First-principles data

Task: estimate the SevenNet-l3i5 (machine-learned potential) result for RuIrGeSi in P4mm (+1% biaxial strain in the (001) plane, other dimensions held).
Answer: softest optical mode frequency at q = 0 (negative if unstable) -46.87 1/cm

Task: estimate the PBE0@PBE result for WZ AlAs ((0001) biaxial strain, ε = +1.5%).
Answer: calculated direct gap E_g,dir 2.822 eV
In experiments on unstrained AlAs (zincblende, F-43m), the smallest direct gap is 3.0 eV.